Calculated properties

Calculations on the reaction PCl2* → PCl* + Cl* (decomposition of an adsorbed fragment; the group's Cl moves to a surface Si atom that is two bonds from its site, and its P atom bonds to a surface Si atom that is two bonds from its site) at the two atoms of one dimer (Si-PCl2 and Si-Cl) on Si(001)-(2×1), bare except at the reaction site (2.36 nm² cell) with transition-state theory on r2SCAN+rVV10 (remark: this method missed its lab check on barriers; a bare dimer is flat rather than buckled in some state) yield a log10 of k in 1/s for the activated step at a temperature of 400 °C of 10.9, a log10 of k in 1/s for the activated step at a temperature of 600 °C of 11.3, a log10 of k in 1/s for the activated step at a temperature of 800 °C of 11.5 and a log10 of k in 1/s for the activated step at a temperature of 1000 °C of 11.7.